Task: estimate the PBE+D3(BJ) result for Cl on the O site in delafossite InCuO2 (site fraction 1/14) (remark: doubtful: it includes the strain energy of another functional's geometry).
Answer: substitution energy 2.46 eV

Q: What does PBEsol give for F on the O site (site 1 of 2) in trigonal Mg2SiO4 (P-3m1, trigonal) (site fraction 1/24)?
A: The substitution energy is 2.93 eV.